Simulation summary

When the reaction BuSH → SBu* + H* (by S-H scission; BuSH = butanethiol) on Cu(110) (clean surface) (1.08 nm² supercell) is calculated with rev-vdW-DF2//r²SCAN+rVV10 (remark: not checked against measurements), the ΔE_r for forming the adsorbed products from the non-interacting reactants, with the surface annealed is -1.76 eV.
When *SiF₄ → *SiF₃ + *F over W(110) is calculated with optB88-vdW//rev-vdW-DF2 (remark: the same calculation in rev-vdW-DF2 missed its lab check; DFT didn't follow the whole path), the intrinsic activation energy of the surface step, from the adsorbed reactant is 0.25 eV and the transition-state energy relative to the gas-phase reactant is -0.05 eV.
When a Zn atom (neighbours O at 1.89, 1.95 and 1.96 Å; nearest metal Ga at 2.94 Å; 3.89 Å from the defect) at an O vacancy (charge +1; the missing O was bonded to 1 Ga and 3 Zn; nearest metals Ga at 1.9 Å, Zn at 2.2 Å, Zn at 2.3 Å, Zn at 2.5 Å and Zn at 3.5 Å) in non-crystalline Ga-Zn oxide of metal composition Ga:Zn = 1:2 is calculated with r2SCAN (remark: a learned potential made the glass; it may ionize in a larger cell; this form is never the stable one in HSE06), the s-projected atomic spin population (PAW sphere) is 0.006 electrons, the p spin population ρ_p inside the atom's PAW sphere is 0.002 electrons and the d-orbital spin population in the atom's PAW sphere is 0.000 electrons.
We ran RPBE//rev-vdW-DF2 on the reaction Mo((CH3)3CN)2(N(CH3)2)2* + O* → Mo(CH3C(CH2)(CH3)N)((CH3)3CN)(N(CH3)2)2* + OH* on Mo(111) (remark: this method puts whole depositions too far uphill) and found that its surface reaction energy ΔE, each adsorbate in its own cell is 0.14 eV.
When O-site C (C_O) in hafnium oxide (HfO₂) (Pca2₁) (charge +1, spin 1/2, on the O site with 4 Hf at a mean 2.18 Å, about C1 symmetry, nucleus: Hf with 6 O at 2.05 to 2.25 Å and 1 C at 2.36 Å, 2.36 Å from the atom with the most spin) is calculated with PBEsol on HSE06 geometries (remark: the electron may be partly the host's own), the site spin magnetisation (Voronoi-cell integration) is 0.056 electrons.
When polar orthorhombic ZrO₂ with Si substituting for 6.25% of the cations (0% biaxially strained (111) film, disorder represented by a single Zr₃₀Si₂O₆₄ SQS, concerted polarization flip via Pbcm as the oxygens pass between cations from one side of their plane to the other) is calculated with r²SCAN+rVV10, the average volume per cation in the transition-state structure is 33.37 Å^3 and the calculated energy band gap (at the transition state) is 4.35 eV.
When a Ga atom (bonded to 4 O; 3.15 Å from the defect) at an O vacancy holding two H (charge +2; as one H on metal and a hydroxyl; the missing O was bonded to 3 In; nearest metals In at 2.1 Å, In at 2.5 Å, Zn at 2.8 Å, In at 2.9 Å and Zn at 3.4 Å) in amorphous In-Ga-Zn-O (In:Ga:Zn = 4:2:3) is calculated with r2SCAN (remark: not checked against measurements; a learned potential made the glass; without the cell's charged background, about 0.2 eV higher per unit of positive charge; with the core hole its sign may differ), the initial-state Ga 1s binding energy relative to the average for gallium in the defect-free film is 0.13 eV and the initial-state Ga 1s core-level binding energy shift relative to the same atom in the defect-free structure is 0.01 eV.
When gaseous TaFCl (name: chlorofluorotantalum) is calculated with ωB97M-V//ωB97X-D3(BJ) (remark: not checked against measurements; a ground state's spin is unsure), the vertical ionization potential is 8.28 eV, the first adiabatic ionization energy is 7.85 eV, the E(neutral) − E(anion) with both at the neutral equilibrium geometry is 1.58 eV, the adiabatic electron affinity is 1.60 eV and the E(neutral) − E(anion) at the anion's equilibrium geometry is 1.66 eV.
When one Co atom on a free-standing octahedral (1T) PtS₂ monolayer missing one S atom from the upper face and a nearest S atom from the lower face is calculated with rev-vdW-DF2 on r²SCAN+rVV10 geometries (remark: the same calculation in r2SCAN+rVV10 missed its lab check; the empty opening is metastable; a lower state that displaces an atom of the sheet isn't counted), the binding energy at the most stable site, relative to the free atom (positive = bound) is 4.07 eV and the energy of the lowest-energy site referenced to the adatom on the pristine sheet is -1.70 eV.
We ran r²SCAN+rVV10 on the band of the scissor of SiH2 bonded to two O (one mode per cell) at the reacting site after the step O-H* + O-SiH3* → (O)2SiH2* + H2 (earlier: SiH3(NiPr2) binds at O-H and loses NiPr2 as HNiPr2) on amorphous SiO₂ with 4.1 OH/nm² (cell area 1.5 nm²) (remark: such values missed their lab check in r2SCAN+rVV10; one small patch, and a learned potential made the glass; the product may have lower forms) and found that its band position (harmonic approximation) is 997 cm-1.
We ran harmonic transition-state theory on RPBE//rev-vdW-DF2 on the reaction RhCl* + H* → Rh* + HCl* on Al/Rh-terminated RhAl(110) and found that its log10 of the site-normalized forward rate constant in s⁻¹ at unit coverages, 200 °C is 1.4, its log10 of the site-normalized forward rate constant in s⁻¹ at unit coverages, 300 °C is 3.6, its log10 of the site-normalized forward rate constant in s⁻¹ at unit coverages, 400 °C is 5.2 and its log10 of the site-normalized backward rate constant in s⁻¹ at unit coverages, 300 °C is 11.9.
We ran ωB97X-D3(BJ) on gaseous V(OiPr) (name: isopropoxovanadium) and found that its internuclear separation R(V–O) is 1.806 Å.
We ran PBEsol on wurtzite Al₀.₇₅Sc₀.₂₅N doped with 16.7% La on the cation sites ((0001) film, +3% biaxial strain, Al₂₈Sc₁₂La₈N₄₈ SQS cell, homogeneous polarization switching via the h-BN-like structure) (remark: not checked against measurements) and found that its energy barrier for polarization reversal is 147.3 meV per formula unit, its total energy change on polarization reversal with the dopant configuration frozen is 2.0 meV per formula unit and its ferroelectric polarization P_s along c, half of the total reversal 2P_s is 84.3 μC/cm2.
When the reaction Si-O + H2 → Si-H + H-O of one molecule with one Si-O bond in organosilicate glass (SiCOH) with CH2 as a quarter of its bridges (modelled as Si32C16O48H32) (at one 1.62 Å bond picked as typical, with the attacked Si bonded to 3 O and 1 C, and the leaving O to 2 Si at an angle of 138° to the bond) is calculated with r²SCAN+rVV10 (remark: this method missed its lab check on reaction energies; the glass is a bond-switching model), the E(product) − E(empty glass) − E(free molecule) is 1.95 eV.
We ran a collision-limit estimate on PBE0-D3(BJ) on the gas-phase reaction GaMe2Et → GaMeEt + Me (remark: not checked against measurements) and found that its log10 of the upper-bound first-order rate constant (s⁻¹) in the high-pressure limit at 200 °C is -15.8, its log10 of the upper-bound first-order rate constant (s⁻¹) in the high-pressure limit at 300 °C is -9.9 and its log10 of the upper-bound first-order rate constant (s⁻¹) in the high-pressure limit at 400 °C is -5.7.
When the reaction Cl* + H* → HCl(g) (recombinative desorption) at the two atoms of one dimer (Ge-Cl and Ge-H) on otherwise H-covered Si(001)-2×1, with its top three layers of Ge (2.36 nm² surface cell) is calculated with HSE06-D3(BJ)//r²SCAN+rVV10 (remark: r2SCAN+rVV10 missed its lab check on barriers), the reaction barrier is 1.81 eV, the reverse reaction barrier relative to the adsorbed product state is 0.07 eV and the overall barrier height, largest energy difference between any state and a later, higher one, counting desorption is 2.08 eV.